Simulation summary

Task: estimate the HSE06 on r2SCAN geometries result for Ge (Fd-3m) doped with 1.85 at.% substitutional C (8.1×10²⁰ cm⁻³) (regularly spaced neutral dopants, constrained to the pristine r2SCAN cell, no SO coupling, CBM assigned to the L point) (remark: not checked against measurements; other states lie between the host-like edges; the doped cell is a semimetal).
Answer: calculated gap between the doped cell's filled and empty bands (at the sampled k-points) 0.000 eV

Task: estimate the TASK on r2SCAN geometries result for 4H-SiC (P63mc) doped with 7.6×10²⁰ cm⁻³ Te (1.56% of the Si sublattice) (neutral dopant in a periodic supercell, hexagonal site with 4 C neighbors, undoped r2SCAN lattice parameters, 3m site symmetry, without SOC) (remark: not checked against measurements; another form is close in energy, and other methods may prefer it; other states lie between the host-like edges).
Answer: calculated gap between the doped cell's filled and empty bands (at the sampled k-points) 0.859 eV